formula, space group, system, theory, remark, result
Fe(NH3)3(OH)(H2O)2²⁺ (aq), -, "octahedral structure, 2S + 1 = 6", B3LYP-D4/C-PCM with no outer waters, -, O-H bond length of the most positive H 0.972 Å; zero-point energy 460.9 kJ/mol; coordination number of Fe 6
gaseous WOI, -, -, ωB97M-V//PBE0-D3(BJ), -, ground-state spin multiplicity 4
AbC/AcB structure of antiparallel (AP) bilayer SnS2, -, "in-plane lattice strained -4% along both axes, site letters run upward, cations lowercase and anions uppercase", LDA, not checked against measurements, interlayer spacing between the facing atomic planes 2.875 Å; electrostatic potential step (vacuum above minus below) 4.3 mV; interlayer shear mode of rigid layers 20.1 cm-1; interlayer breathing mode of rigid layers 33.0 cm-1; mean electrostatic potential at the upper layer's atoms minus the lower's 7.0 mV
CN adsorbed on Ru(0001) precovered with 3.9 N per nm², -, 1.02 nm² cell, rev-vdW-DF2, the search may have missed a lower arrangement of the layer, shortest bond from adsorbate C to surface Ru 1.98 Å; shortest bond from adsorbate N to surface Ru 2.35 Å; C-N bond length within the adsorbate 1.23 Å
gas-phase dissociation BH3(OMe2)⁺ → BH3⁺ + Me2O, -, -, ωB97M-V//ωB97X-D3(BJ), not checked against measurements, dissociation energy at 0 K 3.74 eV
"SiH2(NEt2)2 adsorbed on hydroxylated anatase TiO2(001), with 4.7 terminal OH per nm²", -, molecularly adsorbed at 0.39 per nm², r²SCAN+rVV10, "the real surface's reconstruction is left out; at best metastable, as a reacted form is lower in r2SCAN+rVV10", net Bader charge on the adsorbate 0.05 e; vacuum level shift on adsorption -0.20 eV
amorphous indium gallium zinc oxide with an atomic ratio of In:Ga:Zn = 4:2:3, -, "O atom (bonded to 2 In, 1 Ga and 1 Zn; 3.77 Å from the defect) at interstitial H (charge +1; as a hydroxyl; nearest metals Zn at 2.4 Å, Zn at 2.5 Å, Ga at 2.6 Å, In at 2.7 Å and In at 2.8 Å)", LAK on r²SCAN geometries, such values missed their lab check; a learned potential made the glass, quadrupole coupling C_Q of ¹⁷O -3.01 MHz
bare m-HfO2(001) surface, -, "etch step (*Cl)3(*O)(*OH)HfCl → the surface without it + HfCl4(g) (HfCl4 leaving; once the site has reacted with 4 HCl), 1.06 nm^2 surface supercell", HSE06-D3(BJ)//r²SCAN+rVV10, "not checked against measurements; it's only for a move to another site; the surface is metastable, as it has a lower form", "reaction energy (to the adsorbed products, before desorption) -1.00 eV"
InGaZnO4 in the amorphous state, -, "O atom (bonded to 1 In and 2 Ga at 1.86 to 2.16 Å), no defects, quench #3", HSE06 on r²SCAN geometries, such values missed their lab check; a learned potential made the glass, quadrupole coupling C_Q of ¹⁷O 5.75 MHz
an isolated pair of neutral H and Ca atoms, -, "lowest electronic state found, classical scattering by the repulsive part of the potential, by centre-of-mass energy", scalar-relativistic Hartree-Fock, not checked against measurements, momentum-transfer cross section (at 100 eV) 0.852 Å²; momentum-transfer cross section (at 300 eV) 0.356 Å²; momentum-transfer cross section (at 1000 eV) 0.103 Å²; momentum-transfer cross section (at 3000 eV) 0.0267 Å²
amorphous indium gallium zinc oxide with an atomic ratio of In:Ga:Zn = 2:3:1, -, "In atom (bonded to 5 O; 3.79 Å from the defect) at an O vacancy (charge 0; the missing O was bonded to 1 In and 2 Ga; nearest metals Ga at 1.4 Å, Ga at 1.7 Å, In at 2.3 Å, Ga at 3.5 Å and Zn at 3.6 Å)", r²SCAN, "such values missed their lab check, which had only other elements; a learned potential made the glass", quadrupole coupling C_Q of ¹¹⁵In -95 MHz; field-gradient asymmetry η 0.59
clean TiN (100) facet, -, "reaction [C2H3O2]* + Mo(MeCp)(CO)2(NO) → [C2H3O2]Mo(MeCp)(CO)(NO)* + CO (Mo(MeCp)(CO)2(NO) = dicarbonyl(methylcyclopentadienyl)(nitrosyl)molybdenum) at a full inhibitor layer of acetic acid (bound by AcOH → C2H3O2* + ½ H2; 5.6 per nm²), 1.78 nm² slab cell, gas phase at 10 Pa", transition-state theory on r²SCAN+rVV10, not checked against measurements; a higher saddle may lie on the way; an unconfirmed saddle; other bonds change too; with estimated vibrations, "log10 of the net rate per site in s⁻¹, ignoring competing reactions (150 °C) -24.1; log10 of the net rate per site in s⁻¹, ignoring competing reactions (250 °C) -20.2; log10 of the net rate per site in s⁻¹, ignoring competing reactions (350 °C) -17.5"
polar Pca2₁ phase of ZrO2 with 6.25 cat.% Y and compensating vacancies on 1.56% of O sites, -, "coherently strained (001) film, 0% biaxial, disorder represented by one Zr30Y2O63 quasirandom cell, single ferroelectric domain, 1-axis long, 3-axis parallel to the fluorite-referenced polarization", r²SCAN+rVV10, not checked against measurements, piezoelectric constant e33 -1.51 C/m²; piezoelectric constant e31 -1.26 C/m²; piezoelectric constant e32 -1.77 C/m²; piezoelectric constant e15 -0.18 C/m²; piezoelectric constant e24 0.71 C/m²
reaction Rh(acac)2* → Rh(CH3C(O)CHC(CH2)O)(acac)* + H* on Si-terminated MnP-type RhSi(011) (axes b < a < c), -, acac: acetylacetonate, rev-vdW-DF2, this method puts whole depositions too far uphill, reaction energy (each species adsorbed separately) 0.35 eV
tungsten atom replacing sulfur in a free-standing 2H-WS2 monolayer, -, -, dielectric-dependent range-separated hybrid r²SCAN, -, most stable charge with Fermi level in mid gap 0.00 e; highest stable charge 1 e; lowest stable charge -1 e
α-quartz SiO2, "P3_221, no. 154", "substitutional silver impurity at the silicon site (AgSi), charge 0, spin 1/2, about C2 symmetry, nucleus: Si with 4 O at 1.60 to 1.62 Å, 3.6 Å from the atom with the most spin, mean of 2 alike", HSE06, "HSE06, which gave the structure, may spread the hole too far; the isotropic part lacks core polarization", principal ²⁹Si hyperfine value (smallest in size) -6.63 MHz; principal ²⁹Si hyperfine value (middle in size) -6.86 MHz; principal ²⁹Si hyperfine value (largest in size) -8.27 MHz
TiCl4 adsorbed on the clean Ni(111) surface, -, molecularly adsorbed at 1.20 per nm², rev-vdW-DF2, "the same calculation in r2SCAN+rVV10 missed its lab check; at best metastable, as a reacted form is lower in r2SCAN+rVV10", adsorption energy (negative if bound) -2.05 eV
Cu2 Ge1 Li1, "Fm-3m, no. 225", geometry optimized at the r²SCAN level, r²SCAN+SOC + Boltzmann transport with a constant mean free path, the same calculation in r2SCAN missed its lab check, ordinary weak-field Hall coefficient at 295 K (negative if electron-like) 1.59 ×10⁻¹⁰ m³/C
surface reaction SiH3Br_ads → SiH2Br_ads + H_ads on single-crystal Mo(111), -, -, harmonic transition-state theory on rev-vdW-DF2, this method missed its lab check on barriers; it probably has a faster way to split, "log10 of the forward rate constant in s⁻¹ (200 °C) 12.8; log10 of the forward rate constant in s⁻¹ (300 °C) 12.9; log10 of the forward rate constant in s⁻¹ (400 °C) 12.9; log10 of the backward rate constant in s⁻¹ (300 °C, per site at unit coverages) 6.9; log10 of the reaction probability per collision from the gas (300 °C) 0.0"
Si substituting for one Rh atom at a depth of 4.3 Å in Al/Rh-terminated RhAl(110), -, -, BEEF-vdW on rescaled rev-vdW-DF2 geometries, the same calculation in rev-vdW-DF2 missed its lab check on pure metals, "substitution energy (Si taken from solid Si, Rh returned to solid Rh) 3.47 eV"
gas-phase reaction V(NHMe)4 → V(NHMe)3 + NHMe, -, -, a collision-limit estimate on PBE0-D3(BJ), not checked against measurements, log10 of an upper bound on the high-pressure rate constant in s⁻¹ (200 °C) -12.4; log10 of an upper bound on the high-pressure rate constant in s⁻¹ (300 °C) -6.8; log10 of an upper bound on the high-pressure rate constant in s⁻¹ (400 °C) -2.8
Ga2O3 in the amorphous state, -, "O atom (neighbours Ga at 1.83 Å (which has 4 O), Ga at 1.93 Å (5 O), Ga at 1.96 Å (4 O); 1.99 Å from the defect) at an O vacancy (charge +1; the missing O was bonded to 3 Ga; nearest metals Ga at 1.6 Å, Ga at 1.9 Å, Ga at 2.3 Å, Ga at 3.0 Å and Ga at 3.7 Å)", HSE06 on r²SCAN geometries, a learned potential made the glass; this form is never the stable one in HSE06, net s spin on the atom (in its PAW sphere) 0.008 electrons; net p spin on the atom (in its PAW sphere) 0.046 electrons
Si3 Ti5, "P6_3/mcm, no. 193", "off-stoichiometric, +0.2 at.% Ti", PBEsol + transition-state theory with r²SCAN vibrations, the same calculation in r2SCAN missed its lab check on diffusion in compounds; a lower path may exist, Arrhenius activation energy at 300 °C of the net-transport (not tracer) diffusivity of Si (in the basal plane) 4.21 eV; log10 of the net-transport (not tracer) diffusivity of Si in cm²/s at 100 °C (in the basal plane) -60.0; log10 of the net-transport (not tracer) diffusivity of Si in cm²/s at 300 °C (in the basal plane) -40.1; log10 of the net-transport (not tracer) diffusivity of Si in cm²/s at 400 °C (in the basal plane) -34.6
H2S adsorbed on a bare MgO(100) slab, -, "coverage 0.71 per nm², reacted: split into SH (on Mg) and H (on O), 1 S-H bond opened", rev-vdW-DF2//r²SCAN+rVV10, not checked against measurements; other products may be lower, reactive adsorption energy from the gas (negative if exothermic) -0.46 eV
polycrystalline bcc W interconnect line with a 1 nm nonconducting liner, -, "trench twice as deep as wide, 295 K, diffuse walls, grain length three times the conductor's width", LAK + a Boltzmann-Landauer line model, not checked against measurements; some of the line model's inputs missed their lab checks, resistance per length (12 nm wide trench) 851 Ω/μm
SbH3 adsorbed on the clean Cu(111) surface, -, "coverage 1.14 per nm², reacted: split into SbH2 (on Cu) and H (on Cu), 1 Sb-H bond opened", vdW-DF2, the same calculation in r2SCAN+rVV10 missed its lab check; other products may be lower, reactive adsorption energy from the gas (negative if exothermic) -0.71 eV
h-BN on monolayer WSe2, -, model's 84 B atoms bonded to three N in the h-BN in a stack, PBEsol on HSE06+D3(BJ) geometries, atoms' shifts narrowly missed their lab check; one small model of the interface, mean initial-state B 1s binding-energy shift (relative to the mean line inside the h-BN) 0.00 eV; lowest initial-state B 1s binding-energy shift (relative to the mean line inside the h-BN) 0.00 eV; highest initial-state B 1s binding-energy shift (relative to the mean line inside the h-BN) 0.02 eV
two-atom system of uncharged H and As in free space, -, "zero of energy at infinitely separated atoms, lowest electronic state obtained", scalar-relativistic CCSD(T), not checked against measurements, interaction energy (0.05 Å apart) 6442.9 eV; interaction energy (0.07 Å apart) 4042.9 eV; interaction energy (0.1 Å apart) 2376.0 eV; interaction energy (0.125 Å apart) 1662.4 eV; interaction energy (0.15 Å apart) 1215.1 eV; interaction energy (0.2 Å apart) 699.2 eV
cleavage of free BOF⁺ into BF and O with the charge retained on the O fragment, -, -, ωB97M-V//ωB97X-D3(BJ), "not checked against measurements; unsure, as CCSD(T) disagrees", dissociation energy at 0 K 8.23 eV
the reaction MoBr4(g) + 4 SiH3CH3(g) → MoSi2(s) + 2 SiBr2(g) + 6 H2(g) + 4 CH3(g), -, -, CCSD(T) with measured sublimation enthalpies and rev-vdW-DF2's formation energy of the solid, -, reaction enthalpy at 298 K 6.15 eV
3C-SiC, -, "substitutional tin impurity at the carbon site (SnC), neutral charge state", r²SCAN + T-matrix, not checked against measurements, resonant phonon-scattering frequency 4.0 THz
"a fault with a vector of about [0.45 -0.41 0.5], which began as the Al-rich antiphase boundary on (2 1 0) with displacement vector 1/2[1 -1 1] in CsCl-type RuAl", -, -, LAK + Landauer transport, the same calculation in r2SCAN missed its lab check on pure metals' clean boundaries; it slid to another displacement vector as it relaxed, specific resistance 2.08 fΩ m²; mean electron reflection probability 73.4 %; Landauer conductance per area 0.3527 ×10¹⁵ S/m²